Simulation summary

InN, (0001) plane strained biaxially by +4.5%, remaining dimensions unchanged | PET-OMAD-S (machine-learned potential) | energy relative to the unstrained cell: 54.41 meV/atom | mean in-plane stress, positive in tension: 11.26 GPa
ordered Si0.5Ge0.25Sn0.25 (Fmm2, No. 42), -1% [010] uniaxial strain | PBEsol | shear modulus (Hill average): 31.97 GPa | Young's modulus (Hill average): 82.48 GPa | energy relative to the unstrained cell: 0.520 meV/atom | uniaxial stress, positive in tension: -0.647 GPa | Poisson's ratio (Hill average): 0.290 | longitudinal speed of sound in a polycrystal: 5.139 km/s
GaN | GW (G₀W₀@PBE) | theoretical band gap: 3.13 eV; vs experiment: band gap = 3.39 eV (300 K)
MoSiC2 (P63mc) | r²SCAN | density of states within about 0.2 eV of the Fermi level: 0.311 states/eV per atom